First-principles data

BHg$_2$LiSe$_4$ in I$\bar{4}$, +3% biaxial strain in the (001) plane, other dimensions held / WC / E(ε) − E(0): 12.61 meV atom⁻¹ / mean in-plane stress σ$_∥$ (positive = tensile): 2.948 GPa
YMoN3 in Ama2, +1.5% biaxial strain in the (010) plane / PBEsol / E(ε) − E(0): 4.793 meV atom⁻¹ / mean in-plane stress σ$_∥$ (positive = tensile): 3.505 GPa
ordered In$_{0.25}$Ga$_{0.75}$As in Pmm2, +0.5% biaxial strain in the (010) plane / PET-OMAD-S (machine-learned potential) / E(ε) − E(0): 0.437 meV atom⁻¹ / mean in-plane stress σ$_∥$ (positive = tensile): 0.596 GPa
aluminum monotelluride in R$\bar{3}$m, -1.5% biaxial strain in the (0001) plane / r2SCAN+D3(BJ) / E(ε) − E(0): 4.041 meV atom⁻¹ / mean in-plane stress σ$_∥$ (positive = tensile): -1.411 GPa
CdMg$_2$Se$_5$Zn$_2$ in R3m, +0.5% biaxial strain in the (0001) plane / PBEsol+D3(BJ) / E(ε) − E(0): 0.351 meV atom⁻¹ / mean in-plane stress σ$_∥$ (positive = tensile): 0.452 GPa
AlBAs2 in P-4m2, -1% biaxial strain in the (100) plane / PBEsol / E(ε) − E(0): 2.564 meV atom⁻¹ / mean in-plane stress σ$_∥$ (positive = tensile): -2.291 GPa
magnesium orthovanadate in Cmce, +1.5% biaxial strain in the (100) plane, other dimensions held / MACE-MPA-0 (machine-learned potential) / E(ε) − E(0): 4.458 meV atom⁻¹ / mean in-plane stress σ$_∥$ (positive = tensile): 4.026 GPa
1T-HfSe2 in P-3m1, -2.4% biaxial strain in the (0001) plane / r2SCAN+D3(BJ) / E(ε) − E(0): 14.11 meV atom⁻¹ / mean in-plane stress σ$_∥$ (positive = tensile): -3.889 GPa
Ag$_6$AsPS$_8$ in Pm, -2.4% uniaxial strain along [100], other dimensions held / CHGNet 0.3.0 (machine-learned potential) / E(ε) − E(0): 1.359 meV atom⁻¹ / stress along the uniaxial loading direction (positive for tension): -0.811 GPa
Cl$_6$Cs$_2$IrNa in Fm$\bar{3}$m, +1.6% uniaxial strain along [110] / vdW-DF3-opt2 / E(ε) − E(0): 0.715 meV atom⁻¹ / stress along the uniaxial loading direction (positive for tension): 0.551 GPa
Mo$_4$TaW$_3$ in Pmmm, -1.5% biaxial strain in the (100) plane / EAM (force field) / E(ε) − E(0): 10.76 meV atom⁻¹ / mean in-plane stress σ$_∥$ (positive = tensile): -7.144 GPa
O$_6$Sb$_2$SnSr in R3, +4.5% uniaxial strain along [0001], other dimensions held / PBEsol / E(ε) − E(0): 2.287 meV atom⁻¹ / stress along the uniaxial loading direction (positive for tension): 1.036 GPa
Bi$_2$BrISe$_2$ in Pm, +2.4% uniaxial strain along [001], other dimensions held / r2SCAN+D3(BJ) / E(ε) − E(0): 2.523 meV atom⁻¹ / stress along the uniaxial loading direction (positive for tension): 0.953 GPa
Au2AgIn2Sn in P-4m2, -1.5% biaxial strain in the (001) plane / PBEsol (remark: doubtful) / E(ε) − E(0): 1.291 meV atom⁻¹
zinc-blende beryllium sulfide, +2% biaxial strain in the (110) plane / PET-OMat-S (machine-learned potential) / E(ε) − E(0): 7.588 meV atom⁻¹ / mean in-plane stress σ$_∥$ (positive = tensile): 4.063 GPa
tungsten trioxide in P$\bar{4}$2$_1$m, -1.5% biaxial strain in the (100) plane / r2SCAN+rVV10 (remark: doubtful: the cells may differ in a second way, such as a distortion that only some of them made, so their differences needn't come from the stated change) / E(ε) − E(0): -3.971 meV atom⁻¹